Calculated properties

crystal, symmetry, system, functional, remark, result
Ga2 Zr1, P6/mmm, "[0001], [11-20] shear strain component = +1.5%", DFT (PBEsol), without LO-TO splitting, highest optical phonon frequency at Γ 300 cm-1
Nb2 Ni1, I4/mcm, (100)-plane biaxial strain: +2.4%, DFT (r2SCAN), -, V/N 15.9 Å3/atom
In2Ga2AlAs5, I-4m2, -0.8% biaxial strain in the (001) plane, DFT (PBEsol), -, E_strain 0.945 meV per atom; ⟨σ∥⟩ (tension positive) -0.771 GPa
Co4 Sc1 Zn1, F-43m, "+4.5% strain along [111], no Poisson relaxation", DFT (r2SCAN), -, net magnetic moment μ 0.99 Bohr magnetons per atom